Na<sub>i</sub> in tetragonal perovskite BaTiO<sub>3</sub> was studied in DD-RSH-CAM (remark: the perfect host is probably unstable at 0 K; a lower state may be missing; this method missed its lab check), where its highest stable charge state equals 1 e and its lowest charge state that is stable equals 0.00 e.
Within r2SCAN+rVV10, NF<sub>3</sub>/a-Al<sub>2</sub>O<sub>3</sub> (7.2 F nm⁻²) (coverage 0.90 per nm², intact) (remark: partly dissociated, with a bond stretched by over 18%; one small patch, and a learned potential made the glass; the surface is metastable, as it has a lower form; at best metastable, as a reacted form is lower in r2SCAN+rVV10) is found to have a Q<sub>Bader</sub>(adsorbate), net of -0.02 e and a VL shift upon adsorption of -0.68 eV.
Within harmonic transition-state theory on r2SCAN+rVV10//rev-vdW-DF2, the reaction SiH2I2* → SiHI2* + H* on Si-terminated CoSi2(111) precovered with 4.0 (Cp) per nm² (1.49 nm² cell) (remark: the same calculation in rev-vdW-DF2 missed its lab check on clean surfaces' barriers) is found to have a log10(k<sub>1</sub>/s⁻¹), forward step, T = 200 °C of 4.0, a log10(k<sub>1</sub>/s⁻¹), forward step, T = 300 °C of 5.6, a log10(k<sub>1</sub>/s⁻¹), forward step, T = 400 °C of 6.7 and a log10 of the reactive sticking probability at 300 °C, assuming no blocking by the layer of -6.4.
Within detailed balance with unit sticking on rev-vdW-DF2, SiH<sub>3</sub>OC(CH<sub>3</sub>)(CHC(CH<sub>3</sub>)(O))/Cu(111) (remark: this method missed its lab check on binding energies; a lower, chelated state may have been missed; some starts fell apart, so it may be short-lived) is found to have a log10 of the thermal desorption rate constant k<sub>des</sub> in s⁻¹ at 200 °C of 9.9, a log10 of the thermal desorption rate constant k<sub>des</sub> in s⁻¹ at 300 °C of 11.1 and a log10 of the thermal desorption rate constant k<sub>des</sub> in s⁻¹ at 400 °C of 12.0.
Within rev-vdW-DF2, CH<sub>3</sub>CH(CH<sub>3</sub>)NC(CH<sub>3</sub>)(O)NC(CH<sub>3</sub>)CH<sub>3</sub>_ads on cobalt (0001) is found to have an adsorbate net charge from Bader charge analysis of -0.95 e, a change in work function due to adsorption of one adsorbate per 1.33 nm² of -0.97 eV and a maximum harmonic vibrational wavenumber of the adsorbate of 3063 cm^-1.
h-BN (monolayer, free-standing), defect: W_N was studied in rev-vdW-DF2 (remark: the conduction band edge is a weakly bound state; such values missed their lab check), where its E<sub>c</sub> − ε(+/0) equals 4.19 eV and its E<sub>c</sub> − ε(0/-) equals 1.35 eV.
the coincidence interface of B20 CoSi(001) with TiN(001) (matched at 4:9 surface cells, rotated by 0°, TiN strained by -2.4% and -2.4%) was studied in r2SCAN (remark: an idealized interface; the interface was relaxed in a higher electronic state), where its r<sub>min</sub>(Co–N) across the interface equals 2.12 Å, its r<sub>min</sub>(Co–Ti) across the interface equals 2.52 Å, its r<sub>min</sub>(Si–N) across the interface equals 2.31 Å and its r<sub>min</sub>(Si–Ti) across the interface equals 2.54 Å.
thermal ALD of CuAl2 on Al-terminated θ-CuAl2(001) from [Cu(iPr-amd)]2, then Al(N(CH3)2)3, then H2 (doses: 10 Pa for 2 s then 100 Pa for 10 s then 100 Pa for 10 s, with 5 s purges, iPr-amd: N,N'-diisopropylacetamidinate) was studied in a mean-field microkinetic model on optB88-vdW//rev-vdW-DF2 (worse than guessing on published processes) (remark: this model missed its lab check; the precursor already loosens a ligand as it lands; the model has no sink for the precursor's carbon, so any that stays limits growth; saturation is unsure, as dense layers rebuild the surface; no growth of CuAl2, with solid C favoured; that may be false, as this functional puts deposition too far uphill; the cycles swing, perhaps falsely, and their mean is taken), where its net number of Al atoms deposited per unit area per cycle at 200 °C equals 0.013 atoms/nm² and its net number of Cu atoms deposited per unit area per cycle at 200 °C equals 0.014 atoms/nm².
Within LAK on r2SCAN geometries, a Zn atom (neighbours O at 1.89, 1.98, 2.05 and 2.13 Å; nearest metal In at 2.83 Å; 2.56 Å from the defect) at interstitial H (charge 0; as H on metal; nearest metals Zn at 1.8 Å, Ga at 2.2 Å, Zn at 2.4 Å, Zn at 2.6 Å and Ga at 2.7 Å) in amorphous InGaZnO4 (cooled at 3 K/ps) (remark: a learned potential made the glass; this form is never the stable one in HSE06) is found to have a s-channel spin population in the atom's projector augmented-wave sphere of -0.003 electrons, a p-projected spin density integrated over the atomic PAW sphere of -0.003 electrons and a d-projected spin population within the atomic PAW sphere of 0.002 electrons.
Within r2SCAN-D4//ωB97X-D3(BJ), the ionizing electron–TaCl<sub>5</sub>(NH<sub>3</sub>) collision in the gas phase that yields the TaCl<sub>5</sub> cation, a neutral NH<sub>3</sub> fragment and 2 free electrons (remark: not checked against measurements) is found to have a 0 K thermochemical limit for the reaction of 11.24 eV.
A Ga atom (with a share of the trapped electrons; neighbours O at 1.86, 1.89 and 1.97 Å; nearest metal In at 2.77 Å; 1.41 Å from the defect) at an O vacancy holding one H (charge -1; as H on metal; the missing O was bonded to 1 In and 2 Ga; nearest metals Ga at 1.4 Å, In at 1.9 Å, Ga at 2.1 Å, In at 3.4 Å and Ga at 3.5 Å) in amorphous In-Ga-Zn-O (In:Ga:Zn = 1:4:1) was studied in HSE06 on r2SCAN geometries (remark: such values missed their lab check; a learned potential made the glass; metals trap two of the electrons, and in HSE06 such forms are almost never as stable as charge +1), where its ⁷¹Ga quadrupolar coupling constant C_Q equals -18.6 MHz and its EFG tensor asymmetry equals 0.75.
Within DD-PBE0 on HSE06 geometries, Os<sub>i</sub> in Si (charge +1, spin 1/2, about D2d symmetry, nucleus: Si with 4 Si at 2.35 to 2.36 Å, 4.53 Å from the atom with the most spin, mean of 4 alike) (remark: sensitive to the k-mesh) is found to have a local spin population from Voronoi analysis of 0.017 electrons.